When a free pair of neutral technetium and indium atoms (ΔE = E_pair − ΣE_atom, lowest electronic state identified) is calculated with scalar-relativistic LDA (remark: not checked against measurements), the V(r = 1.4 Å) is 40.91 eV, the V(r = 1.5 Å) is 26.67 eV, the V(r = 1.6 Å) is 16.74 eV, the V(r = 1.8 Å) is 5.442 eV, the V(r = 2 Å) is 0.202 eV and the V(r = 2.2 Å) is -1.890 eV.
When an isolated pair of neutral Cl and Tl atoms (lowest electronic state found, relative to the separate atoms) is calculated with scalar-relativistic PBE0 (remark: not checked against measurements), the V(r = 0.3 Å) is 8031.6 eV, the V(r = 0.35 Å) is 5420.7 eV, the V(r = 0.4 Å) is 3769.6 eV, the V(r = 0.45 Å) is 2681.1 eV, the V(r = 0.5 Å) is 1954.1 eV and the V(r = 0.6 Å) is 1109.2 eV.
When a free pair of neutral molybdenum and silver atoms (ΔE = E_pair − ΣE_atom, lowest electronic state identified) is calculated with scalar-relativistic MP2 (remark: not checked against measurements), the V(r = 1 Å) is 205.4 eV, the V(r = 1.1 Å) is 129.6 eV, the V(r = 1.2 Å) is 83.06 eV, the V(r = 1.3 Å) is 53.89 eV, the V(r = 1.4 Å) is 35.34 eV and the V(r = 1.5 Å) is 23.32 eV.
When a free pair of neutral manganese and platinum atoms (ΔE = E_pair − ΣE_atom, lowest electronic state identified) is calculated with scalar-relativistic CCSD(T) (remark: not checked against measurements; lacks spin-orbit coupling, which matters here), the V(r = 1.6 Å) is 7.023 eV.
When a free pair of neutral boron and argon atoms (ΔE = E_pair − ΣE_atom, lowest electronic state identified) is calculated with scalar-relativistic Hartree-Fock (remark: not checked against measurements), the V(r = 1.3 Å) is 9.037 eV, the V(r = 1.4 Å) is 6.416 eV, the V(r = 1.5 Å) is 4.760 eV, the V(r = 1.6 Å) is 3.647 eV, the V(r = 1.8 Å) is 2.282 eV and the V(r = 2 Å) is 1.455 eV.
We ran scalar-relativistic PBE0 on a free pair of neutral chlorine and tantalum atoms (ΔE = E_pair − ΣE_atom, lowest electronic state identified) (remark: not checked against measurements; lacks spin-orbit coupling, which matters here) and found that its V(r = 1 Å) is 130.3 eV, its V(r = 1.1 Å) is 84.19 eV, its V(r = 1.2 Å) is 53.82 eV, its V(r = 1.3 Å) is 33.57 eV, its V(r = 1.4 Å) is 20.22 eV and its V(r = 1.5 Å) is 11.29 eV.
We ran scalar-relativistic PBE0 on a free pair of neutral fluorine and tantalum atoms (ΔE = E_pair − ΣE_atom, lowest electronic state identified) (remark: not checked against measurements; lacks spin-orbit coupling, which matters here) and found that its V(r = 1.4 Å) is 0.027 eV and its V(r = 1.5 Å) is -3.287 eV.
When a free pair of neutral yttrium and rhodium atoms (ΔE = E_pair − ΣE_atom, lowest electronic state identified) is calculated with scalar-relativistic LDA (remark: not checked against measurements), the V(r = 0.7 Å) is 853.9 eV, the V(r = 0.8 Å) is 512.5 eV, the V(r = 0.9 Å) is 302.9 eV, the V(r = 1 Å) is 179.1 eV, the V(r = 1.1 Å) is 106.1 eV and the V(r = 1.2 Å) is 62.14 eV.
When the Tl–Tl pair (neutral atoms, isolated) (ΔE = E_pair − ΣE_atom, lowest electronic state identified) is calculated with scalar-relativistic r2SCAN (remark: not checked against measurements), the V(r = 0.45 Å) is 8453.0 eV, the V(r = 0.5 Å) is 5911.8 eV, the V(r = 0.6 Å) is 3150.3 eV, the V(r = 0.7 Å) is 1803.3 eV, the V(r = 0.8 Å) is 1072.0 eV and the V(r = 0.9 Å) is 658.9 eV.
When a free pair of neutral magnesium and cesium atoms (ΔE = E_pair − ΣE_atom, lowest electronic state identified) is calculated with scalar-relativistic LDA (remark: not checked against measurements), the V(r = 1.8 Å) is 9.998 eV, the V(r = 2 Å) is 5.790 eV, the V(r = 2.2 Å) is 3.510 eV, the V(r = 2.4 Å) is 2.189 eV, the V(r = 2.6 Å) is 1.385 eV and the V(r = 2.8 Å) is 0.892 eV.
When an isolated pair of neutral He and Na atoms (lowest electronic state found, relative to the separate atoms) is calculated with scalar-relativistic r2SCAN (remark: not checked against measurements), the V(r = 0.6 Å) is 55.86 eV, the V(r = 0.7 Å) is 37.53 eV, the V(r = 0.8 Å) is 24.66 eV, the V(r = 0.9 Å) is 16.01 eV, the V(r = 1 Å) is 10.36 eV and the V(r = 1.1 Å) is 6.719 eV.
When an isolated pair of neutral Br and Xe atoms (lowest electronic state found, relative to the separate atoms) is calculated with scalar-relativistic LDA (remark: not checked against measurements), the V(r = 1.3 Å) is 76.76 eV, the V(r = 1.4 Å) is 53.01 eV, the V(r = 1.5 Å) is 36.64 eV, the V(r = 1.6 Å) is 25.44 eV, the V(r = 1.8 Å) is 12.32 eV and the V(r = 2 Å) is 5.632 eV.
We ran scalar-relativistic CCSD(T) on a free pair of neutral nitrogen and neon atoms (ΔE = E_pair − ΣE_atom, lowest electronic state identified) (remark: not checked against measurements) and found that its V(r = 2.2 Å) is 0.269 eV, its V(r = 2.4 Å) is 0.112 eV and its V(r = 2.6 Å) is 0.043 eV.
We ran scalar-relativistic Hartree-Fock on an isolated pair of neutral Ru and Pb atoms (lowest electronic state found, relative to the separate atoms) (remark: not checked against measurements) and found that its V(r = 0.9 Å) is 478.7 eV and its V(r = 1 Å) is 305.9 eV.
We ran scalar-relativistic ωB97M-V on a free pair of neutral chlorine and calcium atoms (ΔE = E_pair − ΣE_atom, lowest electronic state identified) (remark: not checked against measurements) and found that its V(r = 0.45 Å) is 1050.6 eV, its V(r = 0.5 Å) is 793.9 eV, its V(r = 0.6 Å) is 485.4 eV, its V(r = 0.7 Å) is 318.0 eV, its V(r = 0.8 Å) is 206.7 eV and its V(r = 0.9 Å) is 132.1 eV.
When a free pair of neutral titanium and cobalt atoms (ΔE = E_pair − ΣE_atom, lowest electronic state identified) is calculated with scalar-relativistic ωB97M-V (remark: not checked against measurements), the V(r = 0.2 Å) is 10991.1 eV, the V(r = 0.25 Å) is 6705.4 eV, the V(r = 0.3 Å) is 4291.1 eV, the V(r = 0.35 Å) is 2887.6 eV, the V(r = 0.4 Å) is 2037.7 eV and the V(r = 0.45 Å) is 1485.9 eV.
When a free pair of neutral tin and rhenium atoms (ΔE = E_pair − ΣE_atom, lowest electronic state identified) is calculated with scalar-relativistic CCSD(T) (remark: not checked against measurements; lacks spin-orbit coupling, which matters here), the V(r = 1.8 Å) is 8.758 eV, the V(r = 2 Å) is 2.011 eV, the V(r = 2.2 Å) is -0.798 eV and the V(r = 2.4 Å) is -1.717 eV.
When a free pair of neutral aluminum and lead atoms (ΔE = E_pair − ΣE_atom, lowest electronic state identified) is calculated with scalar-relativistic MP2 (remark: not checked against measurements; lacks spin-orbit coupling, which matters here), the V(r = 1.6 Å) is 11.31 eV, the V(r = 1.8 Å) is 4.492 eV, the V(r = 2 Å) is 0.967 eV, the V(r = 2.2 Å) is -0.887 eV and the V(r = 2.4 Å) is -1.766 eV.
We ran scalar-relativistic Hartree-Fock on an isolated pair of neutral As and Ru atoms (lowest electronic state found, relative to the separate atoms) (remark: not checked against measurements) and found that its V(r = 1.3 Å) is 43.66 eV, its V(r = 1.4 Å) is 27.89 eV, its V(r = 1.5 Å) is 17.82 eV, its V(r = 1.6 Å) is 11.29 eV, its V(r = 1.8 Å) is 4.423 eV and its V(r = 2 Å) is 1.472 eV.
We ran scalar-relativistic ωB97M-V on a free pair of neutral chlorine and tellurium atoms (ΔE = E_pair − ΣE_atom, lowest electronic state identified) (remark: not checked against measurements) and found that its V(r = 1.2 Å) is 71.38 eV, its V(r = 1.3 Å) is 47.20 eV, its V(r = 1.4 Å) is 30.27 eV, its V(r = 1.5 Å) is 18.62 eV, its V(r = 1.6 Å) is 10.74 eV and its V(r = 1.8 Å) is 2.049 eV.
We ran scalar-relativistic MP2 on a free pair of neutral silicon and hafnium atoms (ΔE = E_pair − ΣE_atom, lowest electronic state identified) (remark: not checked against measurements; lacks spin-orbit coupling, which matters here) and found that its V(r = 1.5 Å) is 11.73 eV and its V(r = 1.8 Å) is 0.967 eV.
We ran scalar-relativistic Hartree-Fock on a free pair of neutral zinc and gallium atoms (ΔE = E_pair − ΣE_atom, lowest electronic state identified) (remark: not checked against measurements) and found that its V(r = 2 Å) is 2.047 eV, its V(r = 2.2 Å) is 1.002 eV and its V(r = 2.4 Å) is 0.510 eV.
When a free pair of neutral gallium and platinum atoms (ΔE = E_pair − ΣE_atom, lowest electronic state identified) is calculated with scalar-relativistic LDA (remark: not checked against measurements), the V(r = 0.8 Å) is 483.2 eV and the V(r = 0.9 Å) is 293.2 eV.
We ran scalar-relativistic MP2 on a free pair of neutral technetium and lanthanum atoms (ΔE = E_pair − ΣE_atom, lowest electronic state identified) (remark: not checked against measurements) and found that its V(r = 0.35 Å) is 8988.8 eV, its V(r = 0.4 Å) is 6203.7 eV, its V(r = 0.45 Å) is 4469.8 eV, its V(r = 0.5 Å) is 3304.4 eV, its V(r = 0.6 Å) is 1865.3 eV and its V(r = 0.7 Å) is 1073.2 eV.